Simulation summary

## interstitial-type O defect near the boundary of non-crystalline HfO2 on non-crystalline InGa3Zn2O8, 0.0 Å into the amorphous HfO2 from interface 2, bonded to 2 O at charge +2, bonded to 2 Hf + 1 In + 1 Zn at charge -2, Fermi level at the VBM of amorphous InGa3Zn2O8, against O2 molecules
HISS results
remark: one site in one model; the defect moves or rebonds away from this site; not checked against measurements
defect formation energy in charge state 0: 0.50 eV

## reaction Ru(C6H6)(chd)* + O* → Ru(cyclo[CCHCHCHCHCH])(chd)* + OH* on Ru(10-11), chd: 1,3-cyclohexadiene
rev-vdW-DF2 results
remark: this method missed its lab check
ETS − EIS, with the reactants adsorbed separately as the initial state: 1.35 eV